Computed values

crystal & case & method & remark & energy barrier to the tetragonal phase [meV per formula unit] \\
\hline
Tm-doped polar orthorhombic Hf$_{0.5}$Zr$_{0.5}$O$_2$ (Pca2₁) with Tm on 18.8% of cation sites and charge-compensating vacancies on 4.69% of O sites & zero pressure, single Hf$_{13}$Zr$_{13}$Tm$_6$O$_{61}$ SQS realization, uniform (no nucleation or domain walls) switching through the tetragonal phase & r²SCAN+rVV10 & not checked against measurements; the polar phase is strongly distorted; the tetragonal structure is distorted; the reversed state isn't stable & 14.3 \\